compound; space group; theory; remark; result
CdBe2S2Se; R3m; r2SCAN meta-GGA; -; elastic Debye temperature 372.7 K
SiSe₂; Pa3̄, No. 205; SevenNet-0 (machine-learned potential); doubtful: it includes the strain energy of another functional's geometry; energy relative to the P21/c structure 492.6 meV/atom
TaSn3S7Te; P3m1; HSE06+D3(BJ); -; calculated band gap 0.00 eV
InBPSb; P4̄m2, No. 115; DFT (PBEsol); doubtful; density of states within about 0.2 eV of the Fermi level 0.276 states/eV per atom